First-principles data

| Compound | Space group | Theory | avg. Bader charge (La) [e] | avg. Bader charge (Ir) [e] | avg. Bader charge (Cu) [e] | avg. Bader charge (As) [e] |
|---|---|---|---|---|---|---|
| La2Ir3CuAs4 | P-4m2, tetragonal | r²SCAN | 1.61 | -0.81 | 0.13 | -0.23 |